Compound	Space group	Case	Theory	Remark	Result
Ti2TaNi	P4/mmm, no. 123	-	DFT (PBEsol)	doubtful: it relaxed to a cell whose proportions differ from the given one's by over 8%	elastic Debye temperature 267.3 K
HfCrP	-	(001)-oriented slab, ca. 8 Å thick, outermost hafnium exchanged for zirconium	DFT (PBEsol)	-	mean distance to the nearest neighbour 2.458 Å; height between the outermost atoms 6.157 Å; distance from a replaced site to the nearest atom of the rest of the film 2.634 Å
Sc2BiSe	R-3m	-	DFT (PBEsol)	-	elastic Debye temperature 289.1 K
HfZr4Ag	P4/mmm, no. 123	-	PET-OMat-S (machine-learned potential)	-	shear modulus (Hill average) 37.44 GPa; Young's modulus (Hill average) 98.94 GPa; elastic constant C11 141.2 GPa; elastic constant C12 47.51 GPa; elastic constant C13 83.67 GPa; elastic constant C33 121.3 GPa
LaYCu2O4	P-3m1, no. 164	F atom occupying an O lattice site (site 2 of 2), 1 out of 16	DFT (r2SCAN)	-	net spin moment of the cell 1 μB; largest spin moment on one atom 0.205 μB
BaAg2SiSTe3	Cm, no. 8	Sb atom occupying a Si lattice site, 1 out of 4	DFT (r2SCAN)	-	substitution energy 1.54 eV
Ag5Ga4 (110)	I4/mmm, no. 139	film thickness 21.0 Å	DFT (PBEsol)	doubtful: the cells may differ in a second way, such as a distortion that only some of them made, so their differences needn't come from the stated change	work function 4.42 eV
La2PdAu3Ge4	P-4m2, no. 115	Ga atom occupying a Ge lattice site (site 2 of 3), 1 out of 16	DFT (r2SCAN)	-	density of states within about 0.4 eV of the Fermi level 0.414 states/eV per atom